Calculated properties

At the r2SCAN+rVV10//rev-vdW-DF2 level, Mo adlayer on the Si-terminated t-MoSi2(112) surface (supercell area of 1.24 nm²) (remark: not checked against measurements; the surface itself rearranges; at best metastable in rev-vdW-DF2; lies above a mixture of thinner and denser layers in rev-vdW-DF2) shows an E_form per adsorbate (mean, 9.7 nm⁻², μ_Mo = bulk Mo) of 0.64 eV.
According to r2SCAN+rVV10//rev-vdW-DF2, an adlayer of dmpd on Ru(10-11) (0.93 nm² cell, dmpd: 2,4-dimethylpentadienyl) (remark: not checked against measurements) has an E_f per adsorbate at 1.1 nm⁻² (average, referenced to CH4(g) and H2(g)) of 4.08 eV and an E_f per adsorbate at 2.2 nm⁻² (average, referenced to CH4(g) and H2(g)) of 4.65 eV.
According to rev-vdW-DF2, SiH overlayer on Ir(211) (supercell area of 1.09 nm²) (remark: at best metastable in rev-vdW-DF2) has an E_f per adsorbate at 14.6 nm⁻² (average, referenced to SiH4(g) and H2(g)) of -1.34 eV.
At the r2SCAN+rVV10//rev-vdW-DF2 level, SiH-covered Si-terminated C54-TiSi2(111) (supercell area of 1.36 nm²) (remark: not checked against measurements) shows an E_f per adsorbate at 0.7 nm⁻² (average, referenced to SiH4(g) and H2(g)) of -0.06 eV.
At the optB88-vdW//rev-vdW-DF2 level, Si adatom overlayer on Mo(111) (supercell area of 1.2 nm²) (remark: lies above a mixture of thinner and denser layers in rev-vdW-DF2) shows an E_f per adsorbate at 2.5 nm⁻² (average, referenced to SiH4(g) and H2(g)) of -1.73 eV.